DFT results

At the DFT (r2SCAN) level, AlY [No. 63] (remark: the magnetic order is undecided) shows a largest atomic moment of 0.15 μB, a magnetisation of 0.09 T and a size of the spin polarisation at Fermi level of 21 %.
At the DFT (r2SCAN) level, PdCa3Na5 (11-20) [No. 189] shows a surface energy of 0.29 J/m².
At the Boltzmann equation in PET-MAD, on a structure that the potential relaxed and DFT didn't level, ScTiO5B [No. 9] (temperature: 300, grain: 20) shows a mean lattice thermal conductivity in grains of 20 nm at 300 K by the Boltzmann equation in a learned potential of 3.06 W/(m K).
At the hybrid DFT (HSE06) level, ordered Hg0.5Zn0.5Se [No. 33] shows a calculated least direct gap of 1.01 eV, a density of 6.75 g/cm³ and an energy above competing phases of 10 meV/atom.
According to DFT (r2SCAN), BeZr2BN [No. 160] has a shear modulus of 176 GPa and a Young's modulus of 414 GPa.
At the DFT (r2SCAN) level, Al3RuMn [No. 156] shows a largest atomic moment of 3.62 μB, a magnetisation of 0.58 T, a size of the spin polarisation at Fermi level of 1 % and a lead of parallel spins over the best other order of 17 meV per magnetic atom.
According to Boltzmann equation in PET-MAD, on a structure that the potential relaxed and DFT didn't, Mo3Mg2O8 [No. 186] (temperature: 300) has a mean lattice thermal conductivity at 300 K by the Boltzmann equation in a learned potential of 16.63 W/(m K), a lattice thermal conductivity in its best direction at 300 K by the Boltzmann equation in a learned potential of 20.29 W/(m K), a lattice thermal conductivity in its worst direction at 300 K by the Boltzmann equation in a learned potential of 9.31 W/(m K), a ratio of the best direction's lattice thermal conductivity to the worst's at 300 K by the Boltzmann equation in a learned potential of 2.18, a mean lattice thermal conductivity with one isotope of each element at 300 K by the Boltzmann equation in a learned potential of 17.39 W/(m K) and a mean width of the phonons, as a share of their frequency, at 300 K by the Boltzmann equation in a learned potential of 0.96 %.
According to G0W0@r2SCAN, HfLu3N4 [No. 221] has a lifetime of electrons at 2 eV by G0W0 of 6.6 fs, an inelastic mean free path of electrons at 2 eV by G0W0 of 5.4 nm and an inelastic mean free path of electrons at 5 eV by G0W0 of 1.6 nm.
According to r2SCAN+rVV10, InLaSb2 (110) [No. 11] has a surface energy of 0.78 J/m².
According to r2SCAN's bands fitted to HSE06's (with spin-orbit coupling), Th3P4 [No. 220] (temperature: 600, bands: hse06, carriers: electrons, doping: 19) has a band gap of the bands used, in HSE06 with spin-orbit coupling of 0.55 eV.
At the DFT (r2SCAN) level, Al2Mn5VSi10 [No. 3] shows a volume of 11.8 Å³ per atom.
At the DFT (r2SCAN) level, In3Li2Ge3 [No. 187] shows a formation energy of -0.21 eV per atom.